At the RPBE//rev-vdW-DF2 level, the reaction Si2H6* → 2 SiH3* on Ru(0001) precovered with 2.5 acac per nm² (1.59 nm² cell, acac: acetylacetonate) (remark: the top lies below the separated reactants or products) shows an activation energy of the reverse reaction from the separately adsorbed products of 0.04 eV.
According to HSE, Os_{Al} in wurtzite AlN (total magnetic moment 2 μB for q = +3 and 1 μB for q = +2) (remark: such values missed their lab check) has a relaxation energy in charge state +3, from the equilibrium geometry of charge state +2 of 0.69 eV, a HR factor, q = +3, starting at the q = +2 geometry of 16, an effective mode energy in charge state +3, one-dimensional +3/+2 configuration coordinate of 35 meV, a relaxation energy in charge state +2, from the equilibrium geometry of charge state +3 of 0.70 eV, a HR factor, q = +2, starting at the q = +3 geometry of 16 and an effective mode energy in charge state +2, one-dimensional +3/+2 configuration coordinate of 35 meV.
At the r²SCAN on HSE06 geometries level, Ca on Hf's site next to N on O's site in monoclinic HfO2 (P21/c) (charge +2, spin 1/2, on the O site with 3 Hf at a mean 2.08 Å, about C1 symmetry) shows a spin population summed over all Ca atoms of 0.00 electrons, a spin population summed over all Hf atoms of 0.03 electrons, a spin population summed over all N atoms of 0.61 electrons and a spin population summed over all O atoms of 0.36 electrons.
At the RPBE//rev-vdW-DF2 level, the reaction Ni(CH2CHCH2)(Cp)* → Ni(CH2CHCH)(Cp)* + H* on Si-terminated NiSi2(111) precovered with 7.8 Cl per nm² (in-plane cell area 1.15 nm²) (remark: the surface itself rearranges; the layer rearranges into a higher form than its reference, and a lower one may exist) shows an activation energy from the adsorbed reactant of 3.32 eV and an apparent activation energy relative to the gas-phase reactant of 3.30 eV.
According to HSE06-D3(BJ)//r²SCAN+rVV10, the etch step (*Si)2SiCl2 + H(g) → (*Si)SiHCl2 + *Si• (H• breaking the Si-Si back bond; once the site has reacted with 1 Cl2) on Si0.5Ge0.5(100)(2×1) with two Cl per dimer (one on each atom) (at a site with one Si that starts bonded to Cl at 2.04, Cl at 2.06, Si at 2.33 and Si at 2.33 Å, whose 2.33 Å bond breaks, 1.22 nm² cell) (remark: not checked against measurements; includes the strain of a crowded layer; one random arrangement of the alloy) has a reaction energy from separated reactants to product of -2.03 eV.
At the r²SCAN on r²SCAN+rVV10 geometries level, an unsupported 8-cation-layer (011) slab cleaved from ferroelectric o-Hf0.5Zr0.5O2 (Pca21) (polarization along the c axis, alternating Hf/Zr layers, per 37 Å² surface cell: 3 adsorbed H2O per side, 1 H⁺ moved from the positive to the negative side) (remark: not checked against measurements; some molecules are loosely bound and turn easily; sensitive to the arrangement of H) shows an E_vac(P+ face) − E_vac(P− face) of -0.65 eV.
At the r²SCAN level, rock salt AlN with Mg on 16.7% of the cation sites and Sn on 16.7% of the cation sites (stress-free, one quasi-random Al32Mg8Sn8N48 cell) (remark: the same calculation in r2SCAN+rVV10 missed its lab check) shows an energy above the wurtzite phase of 324.9 meV per formula unit.
According to harmonic transition-state theory on rev-vdW-DF2, the fragmentation of surface-bound Ir(CH2CHCH2)(CO)3 into surface-bound Ir(CH2CHCH2)(CO)2 and CO on the (211) face of iridium initially covered by 7.7 CO/nm² (in-plane cell area 1.82 nm²) (remark: this method missed its lab check on clean surfaces' barriers; an adsorbed state may be short-lived; it may split as it lands; may be too fast, as any rise to the separated fragments isn't counted) has a log10 of the forward rate constant in s⁻¹ at 200 °C of 12.1, a log10 of the forward rate constant in s⁻¹ at 300 °C of 12.2 and a log10 of the forward rate constant in s⁻¹ at 400 °C of 12.3.